Compound  Space group  Case  Functional  Remark  Result
interstitial oxygen near the interface between SiO2 and Si(110)  -  5.7 Å into the amorphous SiO2 from interface 2, bonded to 1 H + 1 O at charge 0, bonded to 1 H + 1 Si at charge -2  TASK  one site in one model; the defect moves or rebonds away from this site; not converged with the cell's size; the same calculation in HSE06 missed its lab check  0/-2 trap level above the silicon valence band edge 0.08 eV
ZnInGaO4  No. 160  Sn-for-Zn substitution, ordered model, charge +2, no free-carrier scattering, 1e20 defects/cm³, 300 K, relaxation-time approximation  HSE06 (partly with r²SCAN force constants) + T-matrix and Boltzmann transport  the same calculation in r2SCAN missed its lab check on dopants that give free carriers; the defect's scattering is probably a little low; the real, disordered material conducts heat much less well  phonon MFP at 50% thermal conductivity accumulation 190 nm
adsorbate-free W(110)  -  surface W atom (bonded to 10 W, and to C and Co of the adsorbate; level with the adsorbate-free surface's top heavy atom) beside the adsorbed product of the step Co(C5H5)(CO)* → Co(C5H5)* + CO* (earlier: CoCp(CO)2 dissociates at its bond to CO), coverage 0.88 per nm²  PBEsol ΔSCF on r²SCAN+rVV10 geometries  its lab check passed, but had no case like this; the product may have lower forms  W 4f7/2 BE (vs. E_F, one-point calibration to experiment) 31.31 eV; W 4f7/2 binding energy shift relative to the substrate peak -0.08 eV
α-cristobalite SiO2 (101) with silanol number α_OH = 4.9 nm⁻² (single silanols)  -  surface O atom (bonded to H and Si, and to Al of the adsorbate; 0.1 Å below the adsorbate-free surface's top heavy atom) beside the adsorbed product of the step O-AlEt2* + O3 → O-AlEt(OOOEt)* (earlier: AlEt3 monomer binds at O-H and loses Et as C2H6), coverage 0.61 per nm²  r²SCAN ΔSCF on r²SCAN+rVV10 geometries  its lab check passed, but had no case like this; the product may have lower forms  E_B(O 1s) (adsorbate-free surface E_vac = 0, calibrated to one experimental line) 539.93 eV; O 1s binding energy shift relative to the substrate peak 1.95 eV; O 1s core-level shift excluding final-state screening, relative to the same line of the substrate 1.67 eV; relaxation contribution to the O 1s chemical shift with respect to the substrate peak 0.28 eV
diamond-cubic Ge  No. 227  Nb substitutional, charge +1, Nb relaxed off the site, like an interstitial beside a vacancy  r2SCAN  rough, as its electronic state depends on the k-points  d(Nb–Ge) for the 10th closest Ge atom among the neighbours of Nb and of its initial site 4.45 Å; radial force constant for the 10th shortest Nb–Ge contact (counting Ge atoms neighbouring Nb or its unrelaxed site) 0.3 eV/Å²
adsorbed SiH3(NiPr2) on a bare monoclinic HfO2 (001) surface  -  coverage 0.95 per nm², intact  r²SCAN+rVV10  the surface is metastable, as it has a lower form; at best metastable, as a reacted form is lower in r2SCAN+rVV10; a bond of the surface opens  net Bader charge of the adsorbate 0.25 e; ΔE_vac on adsorption -0.68 eV
non-crystalline ZrO2  -  one triplet O2 molecule, at one cell's lowest site, centred 1.36 Å from the nearest atom of the undisturbed glass, closest contact O to Zr 2.32 Å  r²SCAN+rVV10  not checked against measurements; a learned potential made the glass; bonds of the glass change; the search can miss sites where the gas takes an electron or reacts; the gas is partly an ion, which semilocal DFT favours; some of the gas's spin passes to the glass  E(host + dissolved gas) − E(host) − E(free gas) 0.83 eV; zero-point correction to the dissolution energy 0.06 eV
antimonselite (Sb2Se3)  -  Br-for-Se substitution, on the 4c site with 3 Sb neighbours at a mean 2.76 Å  DD-RSH-CAM  a lower state may be missing; this method missed its lab check  most positive stable charge 1 e; lowest stable charge state q -1 e
amorphous mixed oxide of indium, gallium and zinc in the atomic proportions 3:2:1  -  In atom (bonded to 6 O; 3.95 Å from the defect) at an O vacancy holding one H (charge +1; as H on metal; the missing O was bonded to 1 In, 1 Ga and 1 Zn; nearest metals Ga at 1.8 Å, In at 2.1 Å, Zn at 2.3 Å, Ga at 3.1 Å and In at 3.7 Å)  r2SCAN  such values missed their lab check, which had only other elements; a learned potential made the glass  ¹¹⁵In NQCC (C_Q) -208 MHz; quadrupole asymmetry parameter η 0.74
substrate-free Hf0.5Zr0.5O2 film with a thickness of 5 cation layers, cut parallel to the (111) plane of the polar Pca21 crystal  -  polar axis c, Hf and Zr in alternate planes, with 4 × (O replaced by NH) on each face per 45 Å² cell  LDA on r²SCAN+rVV10 geometries  not checked against measurements; sensitive to the arrangement of H  vacuum level (VL) offset of the +P face with respect to the −P face -1.24 eV
amorphous In-Zn oxide (In:Zn = 1:5)  -  Zn atom (bonded to 4 O; 3.60 Å from the defect) at an O vacancy holding one H (charge +1; as H on metal; the missing O was bonded to 1 In and 3 Zn; nearest metals Zn at 2.0 Å, Zn at 2.2 Å, In at 2.6 Å, Zn at 2.7 Å and Zn at 3.2 Å)  r2SCAN  not checked against measurements; a learned potential made the glass; without the cell's charged background, about 0.2 eV higher per unit of positive charge; with the core hole its sign may differ  initial-state ΔBE(Zn 1s) vs. the Zn mean in the defect-free film -0.14 eV; Zn 1s binding energy shift in the initial-state approximation, relative to the same atom without the defect 0.09 eV
proton-transfer transition state of the gas-phase ligand exchange Zn(C2H5)2 + (CH3)3CNH2 → Zn((CH3)3CNH)(C2H5) + C2H6  -  singlet path  ωB97X-D3(BJ)  -  Zn-C distance (breaking bond) 2.27 Å; Zn-C Mayer bond order (breaking bond) 0.46; H-N distance (breaking bond) 1.31 Å; H-N Mayer bond order (breaking bond) 0.39; length of the forming Zn–N bond 2.01 Å; Mayer bond order (MBO) of the Zn–N bond being formed 0.53
a shorted capacitor of polar (Pca21) ZrO2 (001) between Ti-ended TiN(111) electrodes  -  8 cation planes thick, rock-salt TiN strained to fit the film, abrupt single-domain model, polarization counted from cubic fluorite, with 1/2 H added for each outermost cation at its top interface, polarized toward the top interface  RPBE on r²SCAN+rVV10 geometries  not checked against measurements  electric field in the film perpendicular to the interfaces (positive in the polarisation direction) -1.4 MV/cm
O vacancy near the interface of a SiO2 layer on the polar faces of GaN  -  1.8 Å into the amorphous SiO2 from interface 2, the N face, (000-1), of GaN against SiO2, total charge +1, reaction: H in the O vacancy → the vacancy + H on a nearby anion  HSE06 + transition-state theory with a kT/h prefactor  one path at one site in one model; not checked against measurements  lg(k_f/s⁻¹), ZPE-corrected, at 125 °C -3.4; lg(k_f/s⁻¹), ZPE-corrected, at 400 °C 3.5; log10(k_rev/s⁻¹) with zero-point energy correction at 125 °C 2.7; log10(k_rev/s⁻¹) with zero-point energy correction at 400 °C 7.1
gas-phase abstraction Ta((CH3)3CN)(N(CH3)2)3 + OH → Ta((CH3)3CN)(CH3NCH2)(N(CH3)2)2 + H2O  -  -  PW6B95-D3(BJ)//ωB97X-D3(BJ)  the same calculation in ωB97M-V missed its lab check on transition metals' reaction enthalpies  298 K reaction enthalpy -119.1 kJ mol⁻¹
RuTi  No. 221  Rh diffusing by the vacancy mechanism, starting from Rh on Ti's site and a vacancy of Ti, whose lowest pair has Rh moved to Ru's site  r2SCAN  this method missed its lab check; an upper bound  E_a for diffusion at constant c_v 2.54 eV
gaseous HfHF2  -  name: difluorohydridohafnium  binary-encounter-Bethe (BEB) theory on G0W0 levels//ωB97X-D3(BJ)  not checked against measurements  8 eV total electron ionisation (EI) cross-section 0.00447 Å²; 10 eV total electron ionisation (EI) cross-section 0.271 Å²; 12 eV total electron ionisation (EI) cross-section 0.592 Å²; 15 eV total electron ionisation (EI) cross-section 1.26 Å²; 20 eV total electron ionisation (EI) cross-section 2.78 Å²; 30 eV total electron ionisation (EI) cross-section 4.85 Å²
OsAl  No. 221  Zr diffusing by the vacancy mechanism, starting from Zr on Os's site and a vacancy of Os, whose lowest pair has Zr moved to Al's site  optB86b-vdW on r²SCAN geometries  not checked against measurements; the host rearranges differently round the pair and the lone vacancy  solute–vacancy binding energy (positive = attractive) 0.44 eV
IrSi  Pnma  interstitial Cl, most stable site, Cl taken from HCl with release of H2  PBEsol on rescaled r²SCAN geometries  not checked against measurements; the small cell strains the interstitial, raising its energy  energy of solution ΔE_sol (ZPE not included) 5.52 eV; energy of dissolution (r2SCAN ZPVE included) 5.53 eV
Si(100)-(2×1), with one OH and one H on each dimer, and every OH on the same side of the row  -  C atom (in C10H10Ni; bonded to H, 2 C and Ni; one of 8 alike) of reacted NiCp2 (inserted into a surface Si-Si bond), coverage 0.85 per nm²  PBEsol ΔSCF on r²SCAN+rVV10 geometries  its lab check passed, but had no case like this; the surface is metastable, as it has a lower form; other products may be lower  E_B(C 1s) (adsorbate-free surface E_vac = 0, calibrated to one experimental line) 289.18 eV
one Zr atom on free-standing monolayer 1T-PtS2 with one S vacancy in the upper face  -  -  HSE06+rVV10 on r²SCAN+rVV10 geometries  not checked against measurements; assumes that the spin changes freely; at its deepest site the atom has taken the place of one Pt, which it pushed off; a lower state that displaces an atom of the sheet isn't counted  permeation barrier across the sheet, referenced to the lowest-energy site 3.32 eV
amorphous indium-gallium oxide (1:2 In:Ga)  -  Ga atom (bonded to 4 O; to 5 O without the defect; 3.05 Å from the defect) at interstitial H (charge -1; as a hydroxyl; nearest metals In at 2.5 Å, In at 2.5 Å, In at 2.5 Å, Ga at 2.9 Å and Ga at 3.1 Å)  r2SCAN  such values missed their lab check; a learned potential made the glass; metals trap two of the electrons, and in HSE06 such forms are almost never as stable as charge +1; includes a lasting rearrangement of the glass  C_Q(⁷¹Ga) 19.5 MHz; quadrupole asymmetry parameter η 0.44
amorphous indium-zinc oxide (1:3 In:Zn)  -  random atom, defect-free  LAK ΔSCF on r²SCAN geometries  not checked against measurements; a learned potential made the glass  ΔE_B(In 3d) relative to the In average in the defect-free film (mean of 14 sites) 0.02 eV; lowest of 14 site-resolved indium 3d binding-energy shifts, with the indium mean in the defect-free film taken as zero -0.29 eV; In 3d core-level binding energy shift relative to the In average in the defect-free film (maximum over 14 sites) 0.43 eV; 1-sigma scatter of the indium 3d core-electron binding energy shift (ΔCEBE) across 14 sites 0.20 eV; mean In 3d core-level binding-energy shift over the 5 sites bonded to 5 O (relative to the In mean in the defect-free film) -0.04 eV; mean In 3d core-level binding-energy shift over the 9 sites bonded to 6 O (relative to the In mean in the defect-free film) 0.06 eV
H loss from AlH(CH3)2* to give Al(CH3)2* and H* on the Al-terminated (110) facet of Al3Ta already carrying 17.9 Ta adatoms per nm²  -  1.4 nm² cell  rev-vdW-DF2  this method missed its lab check on clean surfaces' barriers  activation barrier for the back reaction starting from separately adsorbed products 0.82 eV; E_TS relative to the gas-phase reactant -3.38 eV; TS energy shift, covered minus clean surface, gas-referenced -2.13 eV
initially clean Al(100) after adsorption of 0.8 I atoms per nm²  -  1.27 nm² cell  RPBE//r²SCAN+rVV10  r2SCAN+rVV10 missed its lab check on level shifts  WF 4.28 eV; shift in work function (ΔΦ) caused by the surface modification 0.04 eV
the reaction Al(CH3)2Br* → Al(CH3)2* + Br* on Al-terminated D023-ZrAl3(110)  -  -  harmonic transition-state theory on RPBE//rev-vdW-DF2  -  log10 of the forward rate constant in s⁻¹ at 200 °C 12.1; log10 of the forward rate constant in s⁻¹ at 300 °C 12.1; log10 of the forward rate constant in s⁻¹ at 400 °C 12.2; log10 of the backward rate constant in site⁻¹ s⁻¹ at 300 °C and unit coverages 10.6; log10 γ at 300 °C, γ = reaction probability per gas-surface collision -0.7
non-crystalline Y2Si2O7  -  one H2 molecule, at one cell's bottleneck, in a ring of 3 Y, 2 Si and 5 O atoms, centred 1.8 Å from the nearest atom of the undisturbed glass, closest contact H to O 1.93 Å, at the transition state  r²SCAN+rVV10  a learned potential made the glass; bonds of the glass change  highest harmonic frequency of the guest (host atoms fixed) 4330 cm⁻¹; 2nd highest harmonic frequency of the guest (host atoms fixed) 1030 cm⁻¹; ω_harm of the guest (3rd highest mode, fixed host) 950 cm⁻¹; 4th highest harmonic eigenfrequency of the guest with the glass immobilised 670 cm⁻¹; 5th highest harmonic eigenfrequency of the guest with the glass immobilised 390 cm⁻¹
reaction Cu(P(CH3)3)(acac)* → Cu(CH3C(O)CHC(CH2)O)(P(CH3)3)* + H* on Al-terminated θ-CuAl2(001) precovered with 1.6 acac per nm²  -  1.83 nm² cell, acac: acetylacetonate  r²SCAN+rVV10//rev-vdW-DF2  the same calculation in rev-vdW-DF2 missed its lab check on clean surfaces' barriers; the surface itself rearranges; any barrier to entering the layer is left out  E_TS relative to the gas-phase reactant -2.27 eV
non-crystalline La2Si2O7  -  reaction La-O + NH3 → La-NH2 + H-O of one molecule with one La-O bond, at one 2.16 Å bond picked for a low transition state and for a low product, with the attacked La bonded to 6 O, and the leaving O to 3 La at angles of 127° and 138° to the bond  rev-vdW-DF2 on r²SCAN+rVV10 geometries  the same calculation in r2SCAN+rVV10 missed its lab check on reaction energies; a learned potential made the glass; other bonds change too; the search is unsure in glasses with a metal; the attacked bond doesn't fully break  reaction energy ΔE referenced to the isolated molecule and the bare glass, negative if favorable -0.20 eV
gas-phase dissociation BH(iPr)2 → B(iPr)2 + H  -  -  ωB97M-V//ωB97X-D3(BJ)  not checked against measurements  dissociation energy at 0 K 4.48 eV
ferroelectric LiNbO3  R3c  Re on Li's site  r2SCAN  -  nearest-neighbour Re–O distance, charge state +3 2.01 Å; off-centre displacement of the Re atom at charge +3 0.14 Å; nearest-neighbour Re–O distance, charge state +2 2.04 Å; off-centre displacement of the Re atom at charge +2 0.32 Å; nearest-neighbour Re–O distance, charge state 0 2.09 Å; off-centre displacement of the Re atom at charge 0 0.40 Å
the reaction dmap* + H2O2* → Hdmap* + OOH* on Cu(111)  -  Hdmap: 1-dimethylamino-2-propanol, dmap: 1-dimethylamino-2-propoxide  r²SCAN+rVV10//rev-vdW-DF2  the same calculation in rev-vdW-DF2 missed its lab check; the top lies below the separated reactants or products  E_TS − E_IS, with the reactants adsorbed separately as the initial state 0.22 eV